DFT results

cubic Hf2FeRh (space group Fm-3m) by DFT-r2SCAN -> intensity reflection coefficient at 450 nm 47 %, intensity reflection coefficient at 550 nm 54 %, intensity reflection coefficient at 633 nm 53 %, intensity reflection coefficient at 650 nm 52 %
monoclinic La8PdZn2 (space group C2/m) by DFT-r2SCAN -> intensity reflection coefficient at 450 nm 63 %, intensity reflection coefficient at 550 nm 68 %, intensity reflection coefficient at 633 nm 68 %, intensity reflection coefficient at 650 nm 68 %
tetragonal CrHfN (space group P4/nmm) by DFT-r2SCAN -> intensity reflection coefficient at 450 nm 47 %, intensity reflection coefficient at 550 nm 49 %, intensity reflection coefficient at 633 nm 48 %, intensity reflection coefficient at 650 nm 47 %
rhombohedral Mg2SbSe (space group R-3m) by DFT-r2SCAN -> intensity reflection coefficient at 450 nm 23 %, intensity reflection coefficient at 550 nm 43 %, intensity reflection coefficient at 633 nm 50 %, intensity reflection coefficient at 650 nm 50 %
orthorhombic La2RhAgZn4 (space group Amm2) by DFT-r2SCAN -> intensity reflection coefficient at 450 nm 52 %, intensity reflection coefficient at 550 nm 57 %, intensity reflection coefficient at 633 nm 56 %, intensity reflection coefficient at 650 nm 57 %
tetragonal NiRh5Al4 (space group P4/mmm) by DFT-r2SCAN -> intensity reflection coefficient at 450 nm 54 %, intensity reflection coefficient at 550 nm 55 %, intensity reflection coefficient at 633 nm 57 %, intensity reflection coefficient at 650 nm 57 %
hexagonal Ta2CuZn3 (space group P6_3/mmc) by DFT-r2SCAN -> intensity reflection coefficient at 450 nm 49 %, intensity reflection coefficient at 550 nm 52 %, intensity reflection coefficient at 633 nm 58 %, intensity reflection coefficient at 650 nm 59 %
hexagonal DyPdSb (space group P6_3mc) by DFT-r2SCAN -> intensity reflection coefficient at 450 nm 49 %, intensity reflection coefficient at 550 nm 47 %, intensity reflection coefficient at 633 nm 44 %, intensity reflection coefficient at 650 nm 44 %